Simulation summary

compound, case, functional, remark, result
organosilicate glass (SiCOH) with CH3/Si = 2/3 (Si27C18O45H54 model), "reaction Si-O + HF → Si-F + H-O of one molecule with one Si-O bond, at the product geometry following scission of a representative 1.63 Å bond in a 148° Si–O–Si linkage, attacked Si originally attached to 3 O and 1 C, leaving-group O to 2 Si", r²SCAN+rVV10, the glass is a bond-switching model, net charge on the attacked Si by Bader partitioning 3.17 e; partial charge (Bader) on the leaving O -1.47 e; q_Bader(F of the molecule) -0.86 e; transferred-H Bader charge 0.66 e
amorphous SiCN:H dielectric whose H atomic fraction is 39% (represented by Si36N22C28H54), "reaction Si-N + NH3 → Si-NH2 + H-N of one molecule with one Si-N bond, at one 1.72 Å bond picked as typical, with the attacked Si bonded to 2 N and 2 C, and the leaving N to 3 Si at angles of 113° and 121° to the bond, at the transition state", r²SCAN+rVV10, the glass is a bond-switching model; the attacked bond doesn't fully break; a higher saddle may lie on the way, net charge on the attacked Si by Bader partitioning 2.94 e; partial charge (Bader) on the leaving N -2.15 e; q_Bader(N of the molecule) -1.44 e; transferred-H Bader charge 0.49 e